DFT results

Compound, Space group, Case, Method, Calculated E_gap [eV]
Li3AlCu12, Im-3m, -, r2SCAN meta-GGA, 0.00
FeCoNi3, Cm, -, PBEsol+DMFT, 0.00
Ta2NbC3 (10-10), "P-3m1, #164", 10.9 Å thick film, r2SCAN meta-GGA, 0.00
Li4Si2TeSe4S, "Cm, #8", -, r2SCAN meta-GGA, 2.43